DFT results

r2SCAN run on tetragonal NiRuW2 (I4/mmm, #139), (100) face, film thickness 3.8 Å finished: WF = 4.4 eV
HSE06 run on triclinic Ca8Sr3Ba3 (P-1, #2), neutral V(Ba) defect (next to 2 Ba, 6 Ca and 4 Sr), 28-atom simulation cell finished: average DOS within approximately ±0.4 eV of the Fermi level = 1.070 states/eV per atom
PBEsol run on monoclinic InSeO3F (P2_1/m, #11), (100) face, film thickness 8.4 Å finished: ionization potential = 7.6 eV
PBEsol run on LaYNi2O5 (Pm) (remark: doubtful) finished: hole conductivity effective mass (directional harmonic mean) = 7.333 m_0